Calculated properties

| formula | symmetry | theory | screening wavenumber [Å⁻¹] |
|---|---|---|---|
| CaBeSiO4 | I-4 | a fit to the RPA's screening (on r2SCAN's bands) | 1.45 |